Calculated properties

Calculations on Zr diffusion along the Σ13 (320)[001] symmetric tilt grain boundary in fcc Cu with PBEsol (remark: the same calculation in r2SCAN missed its lab check; may depend on the cell's width) yield an Em of the Zr interstitial/interstitialcy along [2-30] of 2.28 eV.